{"formula": "low-density a-InGaZnO4 (ρ = 4.75 g/cm³)", "case": "O atom (neighbours Ga at 1.83 Å (which has 4 O), Ga at 1.87 Å (4 O), Zn at 2.02 Å (4 O); 2.53 Å from the defect) at an O vacancy holding one H (charge -1; as H on metal; the missing O was bonded to 2 In and 1 Zn; nearest metals In at 2.1 Å, In at 2.1 Å, Zn at 2.2 Å, Zn at 2.7 Å and Zn at 3.6 Å)", "xc": "HSE06 on r2SCAN geometries", "remark": "such values missed their lab check; a learned potential made the glass; metals trap two of the electrons, and in HSE06 such forms are almost never as stable as charge +1", "quadrupole coupling C_Q of ¹⁷O [MHz]": 4.63, "field-gradient asymmetry η": 0.58}
{"formula": "Si", "sg": "Fd-3m", "case": "interstitial Pt at the extrinsic stacking fault on (111), charge 0, relative to its lowest site in the bulk", "xc": "PBEsol on rescaled r2SCAN geometries (VASP)", "remark": "not checked against measurements", "site energy (1.7 Å from the fault's middle, beside 6 Si) [eV]": -0.184}
{"formula": "HfO2, polar orthorhombic phase (Pca21)", "case": "(101)-oriented film, -2% biaxial strain", "xc": "r2SCAN+rVV10", "effective coordination number of Hf": 6.8, "mean bond length of Hf [Å]": 2.117, "effective coordination number of O": 3.4, "mean bond length of O [Å]": 2.116}
{"formula": "wurtzite-structure Al0.83Sc0.17N with 12.5% of its cation sites occupied by Gd", "case": "relaxed lattice parameters and positions (zero stress), one Al34Sc8Gd6N48 SQS, no configurational averaging", "xc": "r²SCAN", "remark": "the same calculation in r2SCAN+rVV10 missed its lab check", "optical permittivity perpendicular to c": 5.03, "optical permittivity along c": 5.23}
{"formula": "reaction Rh(hfac)(CO)2* → Rh(hfac)(CO)* + CO* on Rh(211)", "case": "hfac: hexafluoroacetylacetonate", "xc": "r2SCAN+rVV10//rev-vdW-DF2", "remark": "the same calculation in rev-vdW-DF2 missed its lab check; the slab's lower magnetic state isn't used", "activation barrier from the adsorbed reactant [eV]": 0.02, "energy of the transition state relative to the gas-phase reactant [eV]": -4.64}
{"formula": "O at the coincidence interface of Ir(111) with Ti(0001)", "case": "one solute atom per 1.02 nm², matched at 16:13 surface cells, rotated by 13.9°, Ti strained by 2.7% and 2.7%", "xc": "GGA-PBEsol", "remark": "the same calculation in r2SCAN missed its lab check; an idealized interface, with no sites tried inside the Ti; the interface's composition is only metastable; a lower structure may exist; a lower, rearranged form isn't counted; the conductor would break within itself first", "Rice-Wang change in the work of separation per solute atom (negative if embrittling) (solute on the Ir fracture surface) [eV]": 2.74}
{"formula": "Cl + As system (two neutral atoms in free space)", "case": "most stable electronic state found, E = 0 for the dissociated atoms", "xc": "scalar-relativistic r2SCAN", "remark": "not checked against measurements", "interaction energy (0.5 Å apart) [eV]": 1105.5, "interaction energy (0.6 Å apart) [eV]": 604.3, "interaction energy (0.7 Å apart) [eV]": 353.8, "interaction energy (0.8 Å apart) [eV]": 221.9, "interaction energy (0.9 Å apart) [eV]": 145.2, "interaction energy (1 Å apart) [eV]": 96.11}
{"formula": "ruthenium metal", "sg": "P63/mmc", "case": "sheared along [1-100] on (0001) with all other stress components relaxed to a constant 2 GPa hydrostatic tension, stress and strain in excess of their hydrostatic values", "xc": "r²SCAN", "true shear stress (at 17.5% shear strain) [GPa]": 9.81}
{"formula": "gaseous Al(tBu)2⁺", "case": "singlet, cation of: bis(tert-butyl)aluminium", "xc": "ωB97X-D3(BJ)", "zero-point energy [eV]": 6.603}
{"formula": "P substituting for Sc at the Σ11 (113)[1-10] symmetric tilt grain boundary in L12 Al3Sc", "case": "one solute atom per 1.11 nm²", "xc": "GGA-PBEsol", "remark": "not checked against measurements; the solute relaxes over 1 Å off that site", "segregation energy from a substitutional site in bulk Al3Sc (negative if bound) (most stable site) [eV]": -1.35}
{"formula": "rutile MgF2", "sg": "P42/mnm", "case": "H on F's site, with the pure elements as reservoirs", "xc": "rev-vdW-DF2 with HSE06 band edges", "remark": "not checked against measurements", "formation energy with Fermi level in mid gap [eV]": 5.22, "most stable charge with Fermi level in mid gap [e]": 0.00}
{"formula": "amorphous InGaO_x (In/Ga = 3/1)", "case": "Ga atom (bonded to 4 O; 3.82 Å from the defect) at an O vacancy holding one H (charge -1; as H on metal; the missing O was bonded to 4 In; nearest metals Ga at 1.6 Å, In at 2.2 Å, In at 2.3 Å, In at 2.6 Å and In at 3.7 Å)", "xc": "HSE06 on r2SCAN geometries", "remark": "such values missed their lab check; a learned potential made the glass; it may ionize in a larger cell; metals trap two of the electrons, and in HSE06 such forms are almost never as stable as charge +1", "quadrupole coupling C_Q of ⁷¹Ga [MHz]": 26.0}
{"formula": "β-Si3N4 (0001) with surface densities of 6.0 nm⁻² for NH2 and 6.0 nm⁻² for NH", "case": "B atom (in BClH2N; bonded to N and Cl, and to N of the surface) of the adsorbed product of the step N-BCl2* + NH3 → N-BCl(NH2)* + HCl (earlier: BCl3 binds at N-H and loses Cl as HCl), at a coverage of 0.67/nm²", "xc": "r2SCAN ΔSCF on r2SCAN+rVV10 geometries", "remark": "not checked against measurements; the product may have lower forms", "core-level B 1s binding-energy shift (relative to B bonded to 3 Cl in gaseous BCl3) [eV]": -4.79, "initial-state part of the B 1s shift (relative to B bonded to 3 Cl in gaseous BCl3) [eV]": -3.89, "final-state (screening) part of the B 1s shift (relative to B bonded to 3 Cl in gaseous BCl3) [eV]": -0.90}
{"formula": "reactant complex of the gas-phase oxidative addition Ir(MeCp) + CH3CH2I → Ir(C2H5)(MeCp)I", "case": "total spin 1", "xc": "PW6B95-D3(BJ)//ωB97X-D3(BJ)", "remark": "not checked against measurements; strong spin-orbit coupling is left out", "enthalpy at 298 K relative to the separated reactants [kJ/mol]": -142.8}
{"formula": "amorphous Al2O3 with 7.2 OH per nm²", "case": "reaction O-H* + SiMe(NMe2)3 → O-SiMe(NMe2)2* + HNMe2 (SiMe(NMe2)3 = tris(dimethylamino)(methyl)silane), 1.11 nm² cell, gas at 10 Pa", "xc": "transition-state theory on HSE06-D3(BJ)//r2SCAN+rVV10", "remark": "r2SCAN+rVV10 missed its lab check on sticking probabilities; a higher saddle may lie on the way; one patch of a glass that a learned potential made; the slab has a lower form", "Arrhenius activation energy of the reaction from the adsorbed state (250 °C) [eV]": 0.71, "log10 of the rate constant of the reaction from the adsorbed state in s⁻¹ (250 °C)": 4.9, "log10 of the reaction probability per collision (250 °C)": -7.8}
{"formula": "Zr + Cd system (two neutral atoms in free space)", "case": "most stable electronic state found, E = 0 for the dissociated atoms", "xc": "scalar-relativistic LDA", "remark": "not checked against measurements", "interaction energy (0.7 Å apart) [eV]": 947.2, "interaction energy (0.8 Å apart) [eV]": 561.4, "interaction energy (0.9 Å apart) [eV]": 338.8, "interaction energy (1 Å apart) [eV]": 211.5, "interaction energy (1.1 Å apart) [eV]": 136.0, "interaction energy (1.2 Å apart) [eV]": 89.35}
{"formula": "hydroxylated anatase TiO2 (001) surface, terminal OH density 4.7 nm⁻², following replacement of 0.8 OH nm⁻² by F", "case": "cell area 1.28 nm²", "xc": "r2SCAN+rVV10", "remark": "from a provisional projection", "mean ICOHP of the intact back bonds to O before the modification (surface Ti bonded to 1 F of the added atoms) [eV]": -4.66, "mean ICOHP of the intact back bonds to O after the modification (surface Ti bonded to 1 F of the added atoms) [eV]": -4.76}
{"formula": "*CF3CO → *CF2CO + *F over Ir(211)", "xc": "optB88-vdW//rev-vdW-DF2", "remark": "the same calculation in rev-vdW-DF2 missed its lab check", "activation barrier from the adsorbed reactant [eV]": 1.12}
{"formula": "bcc W(110) with one adsorbed C atom per cell", "case": "114 Å² surface cell", "xc": "LAK + Boltzmann transport", "remark": "the same calculation in r2SCAN missed its lab check", "diffuseness 1 - p of electron scattering (share of drift momentum lost, 0 if specular)": 0.322, "added resistivity times thickness per surface of a thick film (averaged over current directions) [μΩ cm nm]": 5.25, "added resistivity times thickness per surface of a thick film (current along [001]) [μΩ cm nm]": 6.83, "added resistivity times thickness per surface of a thick film (current along [1-10]) [μΩ cm nm]": 3.66, "diffuse-scattering cross-section per defect [Å²]": 33.4, "rise in resistivity times thickness over the clean surface's, scaled to one defect per nm² [μΩ cm nm]": 5.45}
{"formula": "the reaction Al(N(CH3)2)3Cl* → Al(N(CH3)2)3* + Cl* on Al/Ni-terminated NiAl(110)", "xc": "r2SCAN+rVV10//rev-vdW-DF2", "remark": "this method puts whole depositions too far uphill", "reaction energy (each species adsorbed separately) [eV]": -0.27}
{"formula": "SiMe4 adsorbed on Ge(100)-(2×1), with one H on each dimer atom", "case": "coverage 0.78 per nm², intact", "xc": "r2SCAN+rVV10", "deformation energy of the surface [eV]": 0.00, "deformation energy of the adsorbate [eV]": 0.00, "interaction energy of the deformed adsorbate and surface [eV]": -0.29, "nonlocal dispersion term of the adsorption energy [eV]": -0.25}
{"formula": "model SiOCH: methylated a-SiO2, 2.8 Si-CH3 nm⁻², 1.4 OH nm⁻²", "case": "reaction OH* + Hthd → thd* + H2O (Hthd = 2,2,6,6-tetramethyl-3,5-heptanedione (enol)), supercell area 1.45 nm², p_gas = 10 Pa", "xc": "transition-state theory on ωB97M-V//r2SCAN+rVV10", "remark": "r2SCAN+rVV10 missed its lab check on sticking probabilities; a higher saddle may lie on the way; one patch of a glass that a learned potential made; the slab may have a lower form", "log10 of the net rate per site in s⁻¹, ignoring competing reactions (150 °C)": -12.1, "log10 of the net rate per site in s⁻¹, ignoring competing reactions (250 °C)": -10.4, "log10 of the net rate per site in s⁻¹, ignoring competing reactions (350 °C)": -9.2, "log10 of the net rate per site in s⁻¹, ignoring competing reactions (450 °C)": -8.3}
{"formula": "dissociation of CH3CH2CH2CH2* into CH3CH2CH2CH* and H* on Si-terminated hexagonal MoSi2(10-11)", "xc": "r2SCAN+rVV10//rev-vdW-DF2", "remark": "not checked against measurements", "reaction energy (each species adsorbed separately) [eV]": -0.12}
{"formula": "H-covered 4H-SiC(000-1)", "case": "reaction AlCH3(g) + H* → AlH(CH3)* (insertion in a surface bond) at a surface C atom, 0.98 nm² cell", "xc": "r2SCAN+rVV10", "length of the new Al-C bond in the product [Å]": 1.94, "length of the new Al-H bond in the product [Å]": 1.59}
{"formula": "B4C", "sg": "Cm", "case": "Ge on C's site, on the 2a site with 6 B neighbours at a mean 1.74 Å", "xc": "HSE", "only stable charge [e]": 0.00}
{"formula": "tetragonal (P42/nmc) ZrO2 with uncompensated vacancies on 6.25% of the O sites", "case": "stress-free, Zr32O60 cell", "xc": "r2SCAN+rVV10", "mean Bader charge of Zr [e]": 2.55, "mean Bader charge of O [e]": -1.36}
{"formula": "amorphous InGaO_x (In/Ga = 1/2)", "case": "O atom (bonded to 2 In and 1 Ga at 1.83 to 2.13 Å), melt-quench model no. 1, without defects", "xc": "r2SCAN with semicore states", "remark": "such values missed their lab check; a learned potential made the glass", "quadrupole coupling C_Q of ¹⁷O [MHz]": 5.88}
{"formula": "Ir-rich (1 0 0) antiphase boundary with displacement vector 1/2[1 -1 1] in CsCl-type IrAl", "xc": "r2SCAN + Landauer transport", "remark": "this method missed its lab check on pure metals' clean boundaries", "specific resistance [fΩ m²]": 13.5, "mean electron reflection probability [%]": 81.5, "Landauer conductance per area [×10¹⁵ S/m²]": 0.06032}
{"formula": "PtPb3Bi", "sg": "P42/mnm", "case": "structure optimized with r2SCAN", "xc": "LAK", "remark": "without dispersion, so weakly bound layers or chains may lie too far apart", "ballistic conductance per area (across the (001) plane) [×10¹⁵ S/m²]": 0.428, "ballistic conductance per area (across the (100) plane) [×10¹⁵ S/m²]": 0.278, "ballistic conductance per area (across the (110) plane) [×10¹⁵ S/m²]": 0.274, "ballistic conductance per area (across the (101) plane) [×10¹⁵ S/m²]": 0.417, "ballistic conductance per area (across the (111) plane) [×10¹⁵ S/m²]": 0.405}
{"formula": "intermediate in the aqueous cleavage of the Si-O bond of Si(OCH3)2(CH2OC(O)(C(CH3)(=CH2)))-OCH3 by OH⁻", "case": "3 further explicit waters, etchant at 1 mol/L, associative path; at this point: adduct", "xc": "B3LYP-D4/C-PCM", "Si-O distance (bond to the leaving group) [Å]": 1.790}
{"formula": "CaPtCd", "sg": "Pnma", "case": "r2SCAN-relaxed structure, b < a < c", "xc": "r²SCAN", "product ρλ of resistivity and mean free path (constant mean free path, along a) [×10⁻¹⁶ Ω m²]": 19.5, "product ρλ of resistivity and mean free path (constant mean free path, along b) [×10⁻¹⁶ Ω m²]": 17.1, "product ρλ of resistivity and mean free path (constant mean free path, along c) [×10⁻¹⁶ Ω m²]": 16.4, "product ρλ of resistivity and mean free path (constant mean free path, from the conductivity's mean over directions) [×10⁻¹⁶ Ω m²]": 17.6}
{"formula": "gaseous phenol", "case": "C atom (bonded to H and 2 C; the 3rd highest in binding energy of 3 such), isolated molecular species", "xc": "r2SCAN on r2SCAN+rVV10 geometries", "Bader charge of C (ground state) [e]": 0.07, "Bader charge of C (with the core hole, counting its charge) [e]": -1.26}